Computed values

According to HSE06 on r2SCAN geometries, the C vacancy at the undissociated screw dislocation in cubic CSi (F4̄3m, #216) (Burgers vector 1/2⟨110⟩, line along ⟨110⟩, core structure: glide set, reconstructed with a double period, one defect per 12.3 Å of line) (remark: not checked against measurements) has a ground-state charge of the core-segregated defect with E_F at the middle of the band gap of 2 e, a thermodynamically stable defect charge state in bulk, midgap Fermi level of 2 e, a charge transition level ε(+2/+1) at the dislocation core, relative to the bulk VBM of 1.12 eV, a charge transition level ε(+1/0) at the dislocation core, relative to the bulk VBM of 1.40 eV, a charge transition level ε(0/-1) at the dislocation core, relative to the bulk VBM of 2.12 eV and a charge transition level ε(+2/+1) in the bulk, relative to the VBM of 1.75 eV.

At the DD-PBE0 on r2SCAN geometries level, an excess Sc atom in a SiC:H dielectric with 42% H (midgap Fermi level) (remark: not checked against measurements; the glass is a bond-switching model; no lower charge was tried; charge or spin leaves the guest in some cells) shows a stable charge state q of 0.00 e.

According to HSE06 on r2SCAN geometries, substitutional Ni on the Al site at a mixed-type threading dislocation with b = a + c in hexagonal AlN (P6₃mc, #186) (slip vector 1/3⟨11-23⟩, slip plane (11̄00), line sense [0001], minimum-energy core found, single defect in a cell 10.0 Å long along the line) (remark: not checked against measurements) has a ground-state charge of the core-segregated defect with E_F at the middle of the band gap of -1 e, a thermodynamically stable defect charge state in bulk, midgap Fermi level of -1 e, a charge transition level ε(0/-1) at the dislocation core, relative to the bulk VBM of 2.29 eV, a charge transition level ε(-1/-2) at the dislocation core, relative to the bulk VBM of 3.53 eV, a charge transition level ε(+1/0) in the bulk, relative to the VBM of 0.16 eV and a charge transition level ε(0/-1) in the bulk, relative to the VBM of 2.21 eV.

According to PBEsol on r2SCAN geometries, Ir_i in amorphous WO₃ (midgap Fermi level) (remark: not checked against measurements; a learned potential made the glass) has a stable charge state q of 3 e.

At the HSE06 on r2SCAN geometries level, Re on Si's site at the perfect screw dislocation in Si (Fd-3m) (Burgers vector 1/2⟨110⟩, line along ⟨110⟩, core structure: glide set, reconstructed with a double period, one defect per 15.4 Å of line) (remark: not checked against measurements) shows a ground-state charge of the core-segregated defect with E_F at the middle of the band gap of -1 e, a thermodynamically stable defect charge state in bulk, midgap Fermi level of -1 e, a charge transition level ε(0/-1) at the dislocation core, relative to the bulk VBM of 0.45 eV and a charge transition level ε(0/-1) in the bulk, relative to the VBM of 0.48 eV.

At the HSE06 on r2SCAN geometries level, sodium on the zinc sublattice at the Se-core 30° Shockley partial dislocation in cubic SeZn (F4̄3m, #216) (b = 1/6⟨112⟩, ξ ∥ ⟨110⟩, slip plane (111), lowest-energy core configuration found, one defect every 16.0 Å along the line) (remark: not checked against measurements) shows a ground-state charge of the core-segregated defect with E_F at the middle of the band gap of 1 e and a thermodynamically stable defect charge state in bulk, midgap Fermi level of -1 e.

According to HSE06 on r2SCAN geometries, Si on Ga's site at the Ga core of the 90° Shockley partial in GaP (F-43m) (Burgers vector 1/6⟨112⟩, line along ⟨110⟩, glide plane (111), core structure: glide set, with the double-period reconstruction, one defect per 15.4 Å of line) (remark: not checked against measurements) has a ground-state charge of the core-segregated defect with E_F at the middle of the band gap of 1 e and a thermodynamically stable defect charge state in bulk, midgap Fermi level of 1 e.

At the r²SCAN level, an extra Fe atom in FSG dielectric (SiOF) (7% F) (midgap Fermi level) (remark: not checked against measurements; the glass is a bond-switching model) shows a stable charge state q of 1 e.